DFT results

formula & symmetry & system & expt. & functional & remark & result \\
\hline
orthorhombic PdCo3 & Pmm2 & substitutional Cu on the Co site (Cu(Co)) (site 3 of 3), with 4.17% copper & - & LDA & - & lattice parameter a 2.544 angstrom; length of lattice vector b 4.036 angstrom; unit cell dimension c 4.386 angstrom; mean dopant-site bond length (CN = 12) 2.533 angstrom; lattice volume change on a per-atom basis 0.285 % \\
tetragonal PbCaB4C4 & I422 & - & - & PBE & - & lattice parameter a 5.381 angstrom; unit cell dimension c 8.089 angstrom \\
InZr2N MAX phase & - & - & a = 3.27, c = 14.83 Å (MAX phase) & r2SCAN & - & lattice parameter a 3.291 angstrom; unit cell dimension c 14.92 angstrom \\
tetragonal Bi2O2S & I4/mmm & substitutional P on the O site (P(O)), substituted fraction x = 1/10 & - & PBEsol & - & lattice parameter a 3.894 angstrom; unit cell dimension c 12.05 angstrom; mean dopant-site bond length (CN = 4) 2.587 angstrom; lattice volume change on a per-atom basis 4.806 % \\
tetragonal Fe2SrAs2 & I4/mmm & - & a = 3.929, c = 12.317 Å (ThCr2Si2 type, single crystal, 250 K, single-crystal x-ray diffraction), density 6.098 g/cm³ (ThCr2Si2 type, single crystal, 250 K, single-crystal x-ray diffraction) & PBE & doubtful & lattice parameter a 3.972 angstrom; unit cell dimension c 11.67 angstrom; theoretical density 6.298 g/cm^3; average distance from each atom to its closest neighbor 2.517 angstrom; shortest interatomic contact 2.324 angstrom \\
trigonal ZnCdMgO3 & P3m1 & substitutional N on the O site (N(O)) (next to 3 Cd and 1 Mg), substituted fraction x = 1/18 & - & PBEsol & - & lattice parameter a 3.339 angstrom; unit cell dimension c 16.45 angstrom; mean dopant-site bond length (CN = 4) 2.108 angstrom; lattice volume change on a per-atom basis 0.071 % \\
monoclinic Si2GeN4 & P21/m & substitutional S on the N site (S(N)) (site 2 of 4), substituted fraction x = 1/16 & - & PBEsol & - & lattice parameter a 7.951 angstrom; length of lattice vector b 3.020 angstrom; unit cell dimension c 7.815 angstrom; mean dopant-site bond length (CN = 3) 2.215 angstrom; lattice volume change on a per-atom basis 4.960 % \\
orthorhombic ordered InP0.25As0.75 & Pmm2 & - & - & PBE & - & lattice parameter a 4.336 angstrom; length of lattice vector b 8.685 angstrom; unit cell dimension c 6.124 angstrom \\
tetragonal Ni4HfAs2 & P42/mnm & - & - & PBE & - & lattice parameter a 7.065 angstrom; unit cell dimension c 3.760 angstrom; theoretical density 9.964 g/cm^3; average distance from each atom to its closest neighbor 2.415 angstrom; shortest interatomic contact 2.346 angstrom \\
cubic TaC & F-43m & - & TaC (cubic, Fm-3m): density 14.5 g/cm³ (293 K) & LDA & - & lattice parameter a 4.772 angstrom; theoretical density 11.79 g/cm^3; average distance from each atom to its closest neighbor 2.066 angstrom; shortest interatomic contact 2.066 angstrom \\
ordered Sn0.5Ge0.5S & - & 2D form & - & PBE & - & lattice parameter a 3.858 angstrom; length of lattice vector b 4.414 angstrom; thickness d from the bottommost to the topmost atom 8.347 angstrom \\
kesterite Cu2ZnSnSe4 & I-4 & Mg substituting for Cu (site 1 of 2), 1 in 8 & - & PBE & - & lattice parameter a 5.824 angstrom; unit cell dimension c 11.57 angstrom; mean dopant-site bond length (CN = 4) 2.591 angstrom; lattice volume change on a per-atom basis 2.235 % \\